{"compound": "CMo2Ta", "space_group": "I4/mmm", "method": "r2SCAN", "transport spin polarization (negative if minority spins dominate) [%]": 0.0, "lowest plasma frequency ω_p along any direction [eV]": 6.61, "max. eigenvalue of the ω_p tensor [eV]": 6.91, "resistivity–mean free path product [10⁻¹⁶ Ω m²]": 9.1, "(ρλ)_min (best transport axis) [10⁻¹⁶ Ω m²]": 8.3, "highest ρλ among the transport axes [10⁻¹⁶ Ω m²]": 9.6}
{"compound": "AgLiTe (110)", "space_group": "F-43m", "method": "HSE06, with the vacuum from r2SCAN", "ionization potential from the HSE06 hybrid functional [eV]": 4.90, "E_vac − E_C (HSE06) [eV]": 3.29}
{"compound": "NaO6TeU", "space_group": "C2/m", "method": "r2SCAN", "optical permittivity ε_opt": 4.99, "lowest optic-mode frequency ω_opt,min [cm⁻¹]": -168, "wavenumber of the highest vibrational mode at the Brillouin zone center with TO–LO splitting [cm⁻¹]": 774}
{"compound": "Sb2Th", "space_group": "P4/nmm", "method": "linear response in PBEsol", "electron-phonon coupling strength": 0.27}
{"compound": "In5Sn3", "space_group": "Cmcm", "method": "r2SCAN, from the Fermi surface", "average Drude plasma frequency [eV]": 3.83}
{"compound": "LaLiO6Ti2", "space_group": "Cmmm", "method": "r2SCAN", "maximum zone-center phonon frequency without the nonanalytic correction [cm⁻¹]": 845}
{"compound": "CdCsSe3Y", "space_group": "Cmcm", "expt.": "density = 5.114 g/cm³ (orthorhombic, 153 K, calculated from X-ray cell)", "method": "r2SCAN+rVV10", "D_calc [g/cm3]": 5.09, "energy relative to the most stable decomposition products [meV/atom]": -7, "cohesive energy E_c [eV per atom]": 4.04}
{"compound": "CaF4Pb", "space_group": "Fd-3m", "method": "HSE06", "remark": "without LO-TO splitting", "highest Γ-point phonon frequency [cm⁻¹]": 357}
{"compound": "arsenopyrite-type RuSbTe", "space_group": "P21/c", "method": "r2SCAN", "total magnetic moment per atom [μB per atom]": 0.00}
{"compound": "Sc2N", "space_group": "R-3m", "method": "r2SCAN", "electrical resistivity of a square nanowire 8 nm wide at 300 K (r2SCAN) [μΩ·cm]": 34.2}
{"compound": "Mo2ReTc", "space_group": "Ama2", "method": "r2SCAN", "volume per atom [Å^3/atom]": 15.2}
{"compound": "BNNiY", "space_group": "P4/nmm", "method": "r2SCAN", "D_calc [g/cm3]": 6.31, "energy relative to the most stable decomposition products [meV/atom]": -16, "cohesive energy E_c [eV per atom]": 6.15, "density of states at the Fermi level [per eV per atom]": 0.33}
{"compound": "IrTe2", "space_group": "P-3m1", "method": "r2SCAN+rVV10", "transport spin polarization (negative if minority spins dominate) [%]": 0.0, "root mean square Fermi velocity [10⁵ m/s]": 6.44, "lowest plasma frequency ω_p along any direction [eV]": 3.97, "resistivity–mean free path product [10⁻¹⁶ Ω m²]": 13.4, "(ρλ)_min (best transport axis) [10⁻¹⁶ Ω m²]": 11.3, "highest ρλ among the transport axes [10⁻¹⁶ Ω m²]": 20.8}
{"compound": "AgI3", "space_group": "Cm", "method": "r2SCAN+rVV10", "formation energy from the elements [eV per atom]": -0.11}
{"compound": "AgRb2S4V", "space_group": "Fddd", "method": "r2SCAN+rVV10", "calculated band gap [eV]": 1.57}
{"compound": "NaAgO2", "space_group": "Pnma", "method": "a learned potential, which relaxed it where DFT didn't", "volume after relaxation with a machine-learning potential only [Å^3/atom]": 12.67, "formation energy after relaxation with a machine-learned potential only [eV per atom]": -0.709, "energy above hull (E_hull) from relaxation with only a machine learning interatomic potential [meV/atom]": 34}